We ran HSE06 on r²SCAN geometries on Ia-3 In2O3 with 9.5×10²⁰ W atoms/cm³ occupying 3.12% of the In positions (periodic array of neutral dopants, site beside 6 O, at the undoped r2SCAN lattice, site symmetry 2, no spin-orbit coupling) (remark: not checked against measurements; another form is close in energy, and other methods may prefer it; unreliable, as the coarse k-mesh may polarize the carriers falsely) and found that its minority-minus-majority spin splitting of the valence band maximum (VBM) is 0.021 eV and its CBM exchange splitting ΔEex (minority − majority) is 0.154 eV.
We ran DFT (r2SCAN) on an In atom (neighbours O at 2.11, 2.12, 2.13, 2.21 and 2.21 Å; nearest metal In at 3.21 Å; 4.72 Å from the defect) at an O vacancy holding one H (charge 0; as H on metal; the missing O was bonded to 4 In; nearest metals In at 1.9 Å, In at 2.0 Å, In at 2.5 Å, In at 2.9 Å and In at 4.1 Å) in amorphous oxide with a metal composition of In:Ga:Zn = 10:1:1 (remark: a learned potential made the glass; it may ionize in a larger cell; this form is never the stable one in HSE06) and found that its Ns↑ − Ns↓ in the atom's PAW sphere is 0.002 electrons, its p-orbital spin population in the atom's PAW sphere is 0.001 electrons and its d component of the site-projected spin magnetisation (PAW sphere) is 0.001 electrons.
When the aqueous reaction H2O2 + SiF(OH)(GeH3)2 → H2O + SiF(OH)(GeH3)(OGeH3) (undissociated molecules at 1 mol/L in pure water, no explicit solvent) is calculated with PBE0-D3(BJ)/SMD//B3LYP-D4 (remark: checked against only a few measurements), the free-energy change ΔG from reactants to products at 25 °C is -453.7 kJ/mol.
We ran BEEF-vdW + harmonic transition-state theory on rescaled rev-vdW-DF2 geometries and vibrations on inward hopping of S at the W (100) facet (1.2 S atoms/nm², from its most stable site on the surface to that 2.15 to 4.3 Å deep) (remark: not checked against measurements; the saddle leads to a state with a displaced host atom) and found that its log₁₀[k(200 °C)/s⁻¹] is -57.8, its log₁₀[k(300 °C)/s⁻¹] is -45.6 and its log₁₀[k(400 °C)/s⁻¹] is -37.0.